DFT results

formula	symmetry	system	theory	remark	result
orthorhombic C6H3I3	P2_12_12_1	at 1.5 GPa	HSE06+D3	-	calculated direct band gap 3.954 eV
SnVS2Se2	P-3m1	-	LDA	-	Poisson's ratio (Voigt–Reuss–Hill average) 0.221
ZnIn3AsSe4	P1	P1 order with 44% unlike pairs	LAK	doubtful: it includes the strain energy of another functional's geometry	heat of formation -0.71 eV atom⁻¹
orthorhombic TiMo2TaTe8	Pmm2	-	r2SCAN+rVV10	-	heat of formation -0.40 eV atom⁻¹
monoclinic Y6Cu6InGe2	C2/m	-	BEEF-vdW	-	density of electronic states g(E) within roughly 0.4 eV on either side of the Fermi level 0.673 states/eV per atom
monoclinic ordered Al0.25Ga0.75SBr	Cm	on the lattice of AlGa3S4I4	r2SCAN	-	conduction-band effective mass 0.48 m0
Ca2ZnSn	Fm-3m	-	PET-OMat-S (machine-learned potential)	-	polycrystalline longitudinal sound velocity 4.056 km/s; polycrystalline transverse sound velocity 2.455 km/s; elastic Debye temperature θ_D 269.1 K
1T-NbSe2	P-3m1	-1.2% uniaxial strain along [1-100]	rVV10	-	density of electronic states g(E) within roughly 0.2 eV on either side of the Fermi level 0.625 states/eV per atom; average band velocity magnitude at E_F 4.433 10⁵ m/s; ΔE vs. the undeformed cell 1.044 meV/atom; uniaxial stress σ (positive in tension) -1.335 GPa